Calculated properties

diamond cubic Si [Fd-3m], O–In complex (O_i–In_Si), total magnetic moment 1 μB for q = 0 and 0 μB for q = -1
functional: HSE06
remark: the pair isn't bound at some charges; from an extrapolated curve; such values missed their lab check
ΔE_rel at q = 0, initial geometry q = -1: 0.29 eV

diffusion of subsurface F toward the Al-terminated θ-CuAl2(001) surface, 5.5 F/nm² adlayer (4/cell), weakest-bound atom, 2.15–5 Å deep → subsurface ≤ 2.15 Å deep, most stable site of each range, rest on the surface
functional: RPBE on rescaled rev-vdW-DF2 geometries
remark: not checked against measurements; not the effective barrier, as the route passes a lower minimum that would trap the atom
transition-state energy relative to the initial state, excluding zero-point energy: 1.33 eV

reaction Hf(N(CH3)2)3(Cp)* + H* → Hf(N(CH3)2)2(Cp)* + HN(CH3)2* on Hf/N-terminated HfN(100)
functional: harmonic transition-state theory on RPBE//rev-vdW-DF2
remark: a lower path, on which other bonds change too, may exist; only an estimate, as no saddle converged
log₁₀(k1/s⁻¹), forward step, per site with θ = 1 for each adsorbed reactant, T = 200 °C: -7.3
log₁₀(k1/s⁻¹), forward step, per site with θ = 1 for each adsorbed reactant, T = 300 °C: -3.4
log₁₀(k1/s⁻¹), forward step, per site with θ = 1 for each adsorbed reactant, T = 400 °C: -0.7
log10 of the site-normalized backward rate constant in s⁻¹ at unit coverages, 300 °C: -10.5

polar Pca2₁ HfO2 containing La on 6.25% of cation sites together with compensating O-site vacancies on 1.56% of O sites, Hf30La2O63 SQS (one configuration), (111) film, in-plane strain +3% biaxial, single domain, long axis labelled 1, polarization axis labelled 3 with its sense taken from the fluorite parent
functional: r2SCAN+rVV10
remark: not checked against measurements
33 component of the piezoelectric stress tensor e: -2.44 C/m2
31 component of the piezoelectric stress tensor e: -4.88 C/m2
32 component of the piezoelectric stress tensor e: -3.13 C/m2
15 component of the piezoelectric stress tensor e: -0.71 C/m2
24 component of the piezoelectric stress tensor e: 0.58 C/m2

added sulfur atom in amorphous Ti42Si8N50, in one cell, at the highest saddle of the easiest endless path, with nearby atoms N 2.07, Si 2.14, Ti 2.29, Ti 2.55 Å away
functional: r²SCAN
remark: a learned potential made the glass
QTAIM charge on S: -1.01 e
approximate partial volume of S: 9.3 Å3
largest shift in a host atom's position (one nitrogen atom): 2.71 Å

clean (10-10) surface of AlN, surface N atom (bonded to 3 Al, and to Hf of the adsorbate; 0.2 Å above the adsorbate-free surface's top heavy atom; one of 2 alike) beside reacted HfCp(NMe2)3 (split into C9H17HfN2 (on Al and N) and C2H6N (on Al)), coverage 0.59 × 10¹⁴ cm⁻²
functional: PBEsol ΔSCF on r2SCAN+rVV10 geometries
remark: its lab check passed, but had no case like this; other products may be lower
N 1s core ionization energy (relative to the vacuum level of the surface with no adsorbate, calibrated using one experimental peak): 401.34 eV
N 1s binding energy shift relative to the substrate peak: -0.01 eV

thermal ALD of Ni on Ni(111) with an Ni(iPr-dad)2 half-cycle followed by a NH3 half-cycle, doses: 10 Pa for 2 s then 100 Pa for 10 s, with 5 s purges, iPr-dad: 1,4-diisopropyl-1,4-diazabutadiene
functional: a mean-field microkinetic model on RPBE//rev-vdW-DF2 (worse than guessing on published processes)
remark: this model missed its lab check; the model has no sink for the precursor's carbon, so any that stays limits growth; saturation is unsure, as dense layers rebuild the surface; no growth of Ni; that may be false, as this functional puts deposition too far uphill
net areal density of Ni atoms added per cycle at 100 °C: 0.00 atoms/nm²
net areal density of Ni atoms added per cycle at 200 °C: 0.00 atoms/nm²
net areal density of Ni atoms added per cycle at 300 °C: 0.00 atoms/nm²
net areal density of Ni atoms added per cycle at 400 °C: 0.00 atoms/nm²

iodine loss from adsorbed SiFI3 (SiFI3* → SiFI2* + I*) on the Si/Ti-terminated C54-TiSi2(131) slab with bulk axes a < b < c
functional: r2SCAN+rVV10//rev-vdW-DF2
remark: the same calculation in rev-vdW-DF2 missed its lab check; an adsorbate has partly split; close to its periodic image, so may depend on the cell's size; it probably has a faster way to split; no saddle, as the path falls straight to the products; the top lies below the separated reactants or products
barrier along the proposed path, relative to the adsorbed reactant: -0.01 eV

quartz (SiO2) [P3_221], Te substituting for O (TeO), charge +1, spin 1/2, about C1 symmetry, nucleus: Te with 2 Si at 2.45 to 2.47 Å, part of the defect and with the most spin
functional: DD-PBE0 on HSE06 geometries
site spin magnetisation (Voronoi-cell integration): 0.792 electrons

hexagonal La2O3 [P-3m1], Bi substituting for La (BiLa), spin-polarized, total moment 0 μB at charge state 0 and 1 μB at charge state -1, not the lowest-energy structure but a metastable one at charge state 0
functional: HSE06
remark: one charge is never the lowest (negative U); the host also self-traps holes; such barriers missed their lab check, and real ones can be far lower
classical hole capture barrier at charge -1 from the configuration coordinate diagram: 2.04 eV

t-Hf0.5Zr0.5O2 (101) slab in vacuum (P42/nmc, 5 cation layers), indexed with a = 3.6 Å, b = 3.6 Å, c = 5.2 Å, alternating Hf/Zr layers, coverage of 3 NH3 per 45 Å² surface cell on each side
functional: r2SCAN on r2SCAN+rVV10 geometries
remark: not checked against measurements; the bare film is only metastable; it may have no barrier to the lower form; only metastable
ΔE_ads per NH3 vs. the bare slab (exothermic if negative): -0.882 eV

sinoite (Si2ON2), B substituting for O (BO)
functional: DD-RSH-CAM
minimum stable charge q_min: -3 e

HCO adsorbed on an Ir(111) slab already carrying 2.5 Me-amd per nm², 1.61 nm² cell, Me-amd: N,N'-dimethylacetamidinate
functional: r2SCAN+rVV10//rev-vdW-DF2
remark: the same calculation in rev-vdW-DF2 missed its lab check on clean surfaces; the clean surface's cell may differ in width
change in E_ads with respect to the pristine surface (positive = less strongly bound): 0.03 eV

clean (110) surface of InP, O atom (bonded to H and O, and to In of the surface) of intact adsorbed H2O2, coverage 0.68 × 10¹⁴ cm⁻²
functional: PBEsol ΔSCF on r2SCAN+rVV10 geometries
remark: its lab check passed, but had no case like this; at best metastable, as a reacted form is lower; less sure, as electrons probably drifted into a level that the hole pulls down
O 1s core ionization energy (relative to the vacuum level of the surface with no adsorbate, calibrated using one experimental peak): 538.65 eV

monoclinic HfO2, O–Sn complex (O_i–Sn_Hf), charge -1, spin 1/2, about C1 symmetry, nucleus: O with 2 O at 2.04 to 2.31 Å and 3 Hf at 2.10 to 2.34 Å, part of the defect and with the most spin
functional: DD-PBE0 on HSE06 geometries
remark: this charge is never the stable one
¹⁷O hyperfine coupling (Axx + Ayy + Azz)/3: -52.3 MHz
anisotropic ¹⁷O hyperfine coupling constant b (A∥ = a + 2b): -96.5 MHz
CQ(¹⁷O): -8.71 MHz
site spin magnetisation (Voronoi-cell integration): 0.593 electrons

MgO(111) after surface hydroxylation, with 13.1 OH/nm² in bridging positions, surface O atom (bonded to H and 3 Mg, and to Hf of the adsorbate; donating 2 H bonds to O; 0.4 Å above the adsorbate-free surface's top heavy atom) beside intact adsorbed Hf(NMe2)4, coverage 1.09 × 10¹⁴ cm⁻²
functional: r2SCAN on r2SCAN+rVV10 geometries
Bader charge on O in the ground state: -1.47 e
final-state Bader charge of O, including the core-hole charge: -0.93 e